## A-type Y₂O₃ (space group P3̄m1), biaxial ε_∥ = +0.5%, (0001) plane
revPBE results
electron effective mass: 0.81 mₑ

## CaTi2O5 (space group Pmmn), at 10 GPa
PBE+rVV10L results
electron effective mass: 0.98 mₑ

## Sr₂MgWO₆ (space group I4/m)
DFT (PBE) results
electron effective mass: 1.24 mₑ

## ScAl3O6 (space group P-3m1), at 8 GPa
DFT-LDA results
electron effective mass: 1.83 mₑ

## CuAu-ordered Ga₂AsP, biaxial ε_∥ = -4.5%, (001) plane
PW91 results
remark: doubtful
electron effective mass: 0.35 mₑ

## NbPO5 (space group Cc)
optB88-vdW results
remark: doubtful: the cell's symmetry or starting geometry may have kept it from a lower structure
electron effective mass: 1.56 mₑ

## Al₃PAs₂ (space group C222₁)
DFT-LDA results
remark: doubtful
electron effective mass: 0.32 mₑ

## HfZrO₄ (space group Cmmm), biaxial ε_∥ = +0.5%, (001) plane
DFT (PBEsol) results
remark: doubtful
electron effective mass: 0.86 mₑ

## PbBi2ZrO6 (space group Pmm2)
DFT (PBEsol) results
electron effective mass: 0.59 mₑ

## InAl₂Sb₂As (space group P3m1), pressurized to 6 GPa
r²SCAN+D3(BJ) results
electron effective mass: 0.11 mₑ

## 4H-SiC, biaxial ε_∥ = +0.8%, (112̄0) plane
DFT (PBEsol) results
electron effective mass: 0.35 mₑ
observed: unstrained SiC (4H, P63mc): electron mass = 0.36 m_e (conductivity)

## GeSb2Te4, sheet
DFT (PBEsol) results
electron effective mass: 0.09 mₑ

## Cu2InGaO4 (space group P-3m1)
DFT (PBEsol) results
electron effective mass: 0.46 mₑ

## Hf₃TiSe₈ (space group Pmm2)
DFT (PBE) results
remark: doubtful: the gap is so narrow that the bands may be inverted
electron effective mass: 3.13 mₑ

## Ga₅C₃N (space group P6₃mc)
DFT (PBE) results
remark: doubtful
electron effective mass: 0.14 mₑ

## AlGaZnO₄ (space group R3m)
DFT (PBE) results
electron effective mass: 0.25 mₑ